Calculated properties

According to r2SCAN+D4, LuSBr [Pmmn, #59] has a formation energy from the elements of -2.24 eV per atom.
According to r2SCAN+rVV10, K2Ga2As2O7 [P-3m1, #164] has a formation energy from the elements of -1.87 eV per atom.
At the BEEF-vdW level, InGaTeO6 [P312] shows a formation energy from the elements of -1.37 eV per atom.
At the DFT-PBEsol level, the lead magnesium tantalum oxide PbMgTa2O6 [R3, #146] shows a formation energy from the elements of -2.29 eV per atom.
According to DFT-PBE, GaSF [P-6m2, #187] has a formation energy from the elements of -1.32 eV per atom.
According to r2SCAN+rVV10, Li2CuBr2Cl [P-3m1] has a formation energy from the elements of -1.34 eV per atom.
At the r2SCAN+rVV10 level, CsSiTe3 [Cc, #9] shows a formation energy from the elements of -0.58 eV per atom.
At the DFT-r2SCAN level, the palladium telluride PdTe5 [P-3m1, #164] shows a formation energy from the elements of -0.10 eV per atom.
At the DFT-r2SCAN level, the rubidium silver phosphide Rb3Ag3P2 [R-3m, #166] shows a formation energy from the elements of -0.40 eV per atom.
At the r2SCAN+D4 level, LuHgSI [Pmmn] shows a formation energy from the elements of -1.46 eV per atom.
According to DFT-r2SCAN, Cu3AsS4 [P-43m, #215] has a formation energy from the elements of -0.27 eV per atom. In experiments on Cu3AsS4 (phase not stated), the formation enthalpy is -172.2 kJ/mol (298 K, EMF).
At the DFT-r2SCAN level, intermetallic ReAl [P4/nmm, #129] shows a formation energy from the elements of -0.36 eV per atom.
At the r2SCAN+rVV10 level, SiSeS [Pna21, #33] shows a formation energy from the elements of -0.59 eV per atom.
At the r2SCAN+D4 level, 1T'''-MoS2 shows a formation energy from the elements of -0.81 eV per atom. In experiments on MoS2 (P63/mmc), the formation enthalpy is -65.8 kcal/mol (298 K, crystalline, fluorine bomb calorimetry).
At the r2SCAN+rVV10 level, Mn3GeSeS3 [R3m, #160] shows a formation energy from the elements of -0.80 eV per atom.
At the r2SCAN+rVV10 level, CoPtO2 delafossite shows a formation energy from the elements of -1.12 eV per atom.